Calculated properties

Nb2CoAl3 (space group P6_3/mmc, #194) by DFT-r2SCAN -> energy of formation -0.5 eV per atom
(001)-oriented CuPaO4 surface (space group I4/mcm, #140) by DFT-r2SCAN -> ionization potential 7.2 eV
NiAs-type platinum monobismuthide by r²SCAN+rVV10 -> energy of formation -0.3 eV per atom
CaFe3Ti4O12 (space group Im-3, #204) by r²SCAN+U -> volume 10 Å³ per atom
(211)-oriented Ni7O8 surface (space group Fm-3m, #225) by DFT-r2SCAN -> surface energy 1.9 J/m²
Ta5MoTe4 (space group Cmmm) by r²SCAN+rVV10 -> density 11.35 g/cm³, energy above competing phases 77 meV/atom, cohesive energy 6.02 eV/atom, states at Fermi level 0.43 per eV per atom
MgFe2O4 (space group P4122) by DFT-HSE06 -> calculated band gap 3.4 eV
hexagonal antiperovskite Ba3SbN by DFT-r2SCAN -> volume 33 Å³ per atom
(10-17)-oriented CaCdSe2 surface (space group R-3m, #166) by r²SCAN+rVV10 -> surface energy 0.6 J/m²
(10-1)-oriented Ga5Al3GeO14 surface (space group C2/m, #12) by DFT-r2SCAN -> ionization potential 8.2 eV
Rb2GeCl4 (space group Pnma) by derived from HSE06, and from the study of self-trapping (r²SCAN+rVV10, with the carrier's self-interaction removed) -> calculated band gap less the depth of the self-trapped hole's level 2.12 eV
Ti8Pt8Si7As (space group F-43m, #216) by DFT-PBEsol -> volume 17 Å³ per atom
Sc2Mn3Al9 (space group Cmcm, #63), double counting: fixed, kelvin: 600 by r²SCAN+DMFT at 600 K with a fixed double counting, paramagnetic -> paramagnet's gap by DMFT 0.0 eV, largest instantaneous local moment along one axis by DMFT 2.50 μB
YSnSb4Te4 (space group R-3m, #166) by DFT-r2SCAN -> energy of formation -0.5 eV per atom
Hf7ZrO16 (space group P1, #1) by DFT-r2SCAN -> density 9.90 g/cm³, energy above competing phases 20 meV/atom, cohesive energy 7.76 eV/atom
YHfN2 (space group R-3m, #166) by DFT-r2SCAN -> density 9.49 g/cm³, energy above competing phases 42 meV/atom, cohesive energy 6.95 eV/atom, states at Fermi level 0.19 per eV per atom
NiAg4Au11 (space group I4/mmm, #139) by DFT-r2SCAN -> volume 17 Å³ per atom
pyrochlore yttrium iridate by DFT-r2SCAN -> largest atomic moment 0.50 μB, magnetisation 0.18 T, size of the spin polarisation at Fermi level 88 %, lead of parallel spins over the best other order 7 meV per magnetic atom
VWHg (space group P4/nmm) by DFT-r2SCAN -> volume 17 Å³ per atom
(0001)-oriented Zr4GaSb surface (space group P-6m2, #187) by DFT-r2SCAN -> surface energy 1.6 J/m²
Zn2NiWRe2O14 (space group P-31c) by DFT-HSE06 -> calculated band gap with spin-orbit coupling 2.73 eV
Tl2In2SeS3 (space group C2/c, #15) by r²SCAN+rVV10 -> energy of formation -0.7 eV per atom
CsZr9Se12 (space group P-62m, #189) by DFT-r2SCAN -> density 5.43 g/cm³, energy above competing phases 191 meV/atom, cohesive energy 5.14 eV/atom, states at Fermi level 0.47 per eV per atom
ZnBe4Se5 (space group P2_1, #4) by r²SCAN+rVV10 -> electrons' least distance to the next band, among the states near their edge 0.16 eV, electron mass in the lightest direction 0.40 mₑ, electron mass in the heaviest direction 1.12 mₑ, distance from the electrons' edge to the other spin's 0.00 eV, electrons' distance to the next band at their edge 0.24 eV, holes' least distance to the next band, among the states near their edge 0.00 eV
LiMg16Zn15Te31F (space group Cm) by HSEsol -> density 4.54 g/cm³, energy above competing phases 40 meV/atom
RbInO2 (space group Pbca), carriers: electrons by DFT-HSE06 -> least vertical distance from the electrons' band to the next, near its edge, in HSE06, up to 5 eV 0.59 eV
ZnAu2GeO4 (space group I-42d) by DFT-HSE06 -> net moment 0.0 μB per atom
ThHfO4 (space group I4_1/a, #88), O-site vacancy by r²SCAN, against HSE06's band edges -> O vacancy's donor level below the conduction-band bottom 2.13 eV, defect's acceptor level, above the valence-band top 5.27 eV, defect's deepest level, from the nearer band edge 2.59 eV
CrB-type calcium monosilicide by DFT-r2SCAN -> shear modulus 42 GPa, Young's modulus 101 GPa
Hg2Zn3Sn5P10 (space group Fdd2, #43) by r²SCAN+rVV10 -> net moment 0.0 μB per atom
Ti3TcRh2 (space group P4/mmm) by DFT-r2SCAN -> surface energy of the lowest termination of the easiest face 1.84 J/m², work function of the lowest termination of the easiest face 4.38 eV
NaCo2As2 (space group I4/mmm, #139) by a learned potential, on slabs that it relaxed and DFT didn't -> mean surface energy of the equilibrium shape, from slabs that a learned potential relaxed and DFT didn't 0.82 J/m², share of the equilibrium shape on its main form of face, from slabs that a learned potential relaxed and DFT didn't 36 %, flatness of the equilibrium shape, from slabs that a learned potential relaxed and DFT didn't 2.49, elongation of the equilibrium shape, from slabs that a learned potential relaxed and DFT didn't 1, sphericity of the equilibrium shape, from slabs that a learned potential relaxed and DFT didn't 0.83